Simulation summary

According to hybrid DFT (HSE06), AlBN2 (space group R3m, #160) has an atomic volume of 8.1 Å³ per atom.
According to DFT (r2SCAN), LuSc5Se4P4 (space group P-1, #2) has an atomic volume of 22.7 Å³ per atom.
According to DFT-PBEsol, Hf2S (space group P63/mmc) (-2.4% uniaxial strain along [1-100]) (remark: doubtful) has a density of states N(E) averaged over approximately E_F ± 0.2 eV of 0.486 states/eV per atom.
At the DFT-PBEsol level, Ca4BiTe2Br (space group Cmme, #67) shows an energy relative to the I4/mmm ordering of 16.07 meV/atom.
According to SCAN, CrPt2In (space group P4/mmm, #123) (-2.4% biaxial strain in the (001) plane) has a net spin moment of 0.00 μB per atom.
According to SCAN+rVV10, Sr4Ca4Mg3Ag (space group P1, #1) has a density of states N(E) averaged over approximately E_F ± 0.4 eV of 0.989 states/eV per atom.
At the DD-r2SCANH level, Cs2UO4 (space group Cmmm, #65) (+1% uniaxial strain along [100]) (remark: doubtful: the step to a band edge, which was taken from another method's bands, may not hold here) shows a calculated energy gap of 6.00 eV.
At the r2SCAN+D3(BJ) level, C3H12AlN (space group R3m, #160) (at 1 GPa) shows an atomic volume of 8.5 Å³ per atom.
According to hybrid DFT (HSE06), KVHFBr2 (space group Pmmm, #47) has a maximum site-projected spin moment of 1.920 μ_B.
According to r2SCAN+D3(BJ), C12H8AgN5O3 (space group C2, #5) (at 6 GPa) has an electron band mass of 1.67 m_e.
According to hybrid DFT (HSE06), LiCuAg3Zn4 (space group Imm2, #44) (+0.5% biaxial strain in the (010) plane) has a density of states N(E) averaged over approximately E_F ± 0.2 eV of 0.230 states/eV per atom, a strain-induced change in total energy of 0.343 meV/atom and an average in-plane stress (tensile positive) of 0.791 GPa.
At the DFT (r2SCAN) level, Ta4NbV3Fe4 (space group P2/m) shows an incompressibility of 237 GPa.
According to EAM (force field), WTiPt2 (space group Cmmm, #65) has a lowest zone-centre optic mode frequency (negative when imaginary) of 51.86 cm^-1.
At the r2SCAN+rVV10 level, Ca3Sn2O7 (space group I4/mmm, #139) shows a hole eff. mass (directional harmonic avg.) of 1.213 m_e.
According to DFT-PBEsol, MoFeGa (space group Imm2, #44) (spins parallel) has an atomic volume of 12.8 Å³ per atom.
According to PET-OMat-S (machine-learned potential), NiAg2Mn2O6 (space group R-3, #148) (remark: not the ground state) has a lowest zone-centre optic mode frequency (negative when imaginary) of 12.20 cm^-1.
At the DFT-PBEsol level, Co2Cu2Ni (space group P-1, #2) shows an atomic volume of 10.8 Å³ per atom.
According to BEEF-vdW, HgZn4S2Te3 (space group R3m, #160) (-1% biaxial strain in the (0001) plane) has a strain-induced change in total energy of 1.597 meV/atom and an average in-plane stress (tensile positive) of -0.812 GPa.
According to DFT (r2SCAN), CuZnSi2O6 (space group P3m1, #156) has a ρ_calc of 4.933 g/cc, a mean nearest-neighbour (NN) spacing of 1.786 Å, a unit-cell parameter a of 3.089 Å, a unit cell dimension c of 11.45 Å and a mean distance between the copper site and the 6 closest atoms of 2.093 Å.
According to DFT (r2SCAN), MgCd2Zn2O5 (space group I-4m2, #119) (-1.6% biaxial strain in the (001) plane) has an absorption edge at α = 10 μm⁻¹ of 2.603 eV, a reflectance R at λ = 589 nm of 13.06 %, an index of refraction n for 589 nm light of 2.050, an absorption index k at 589 nm of 0.360, an index of refraction n for 193 nm light of 1.938 and an absorption index k at 193 nm of 0.568.
At the GAM level, Ta4VW (space group Pmmm, #47) shows a calculated energy gap of 0.00 eV.
According to hybrid DFT (HSE06), W2MoSi2 (space group P4/mbm, #127) has an elastic stiffness constant C44 of 178.2 GPa, a polycrystalline Poisson's ratio ν (Hill average) of 0.327, an isotropic aggregate V_P of 5.784 km s⁻¹, a v_t (polycrystal) of 2.930 km s⁻¹ and a Debye temperature from elastic wave velocities of 404.2 K.
At the DFT (LDA) level, Ba10N4SeS3 (space group P1) shows a calculated minimum direct band gap of 0.608 eV.
According to DD-r2SCANH, PbZn7O8 (space group P3m1, #156) has a calculated minimum direct band gap of 3.770 eV.
According to Stillinger-Weber (force field), CdHg2S2Se (space group Cmc21) (at 1.5 GPa) has an atomic volume of 25.4 Å³ per atom.
At the DFT (LDA) level, Sr2ZnO3 (space group P-3m1, #164) (remark: without LO-TO splitting) shows a highest phonon wavenumber at q = 0 (without LO–TO splitting) of 482 cm^-1.
According to hybrid DFT (HSE06), Sr3Al3Si2SbO14 (space group P321) (-1.5% biaxial strain in the (0001) plane) has an atomic volume of 12.5 Å³ per atom.
At the TM level, Sc5GeSeS4 (space group C2/m, #12) (+3.6% biaxial strain in the (010) plane) shows a density of states N(E) averaged over approximately E_F ± 0.4 eV of 0.250 states/eV per atom.
At the TASK level, La2WO6 (space group Pmn21) (-2.25% biaxial strain in the (001) plane) shows an electron band mass of 1.76 m_e.
According to TPSS, TiMo5Ge2 (space group P-4m2, #115) (at 12 GPa) has a density of states N(E) averaged over approximately E_F ± 0.2 eV of 0.442 states/eV per atom.
According to DFT-PBEsol, Sr2HgPBi (space group P21/m) (remark: without LO-TO splitting) has a highest phonon wavenumber at q = 0 (without LO–TO splitting) of 318 cm^-1.
At the DFT (r2SCAN) level, Hf8In (space group I4/mmm, #139) (on the lattice of Ti8In) shows a mean nearest-neighbour (NN) spacing of 2.901 Å and a mean distance between the hafnium site and the 12 closest atoms of 2.928 Å.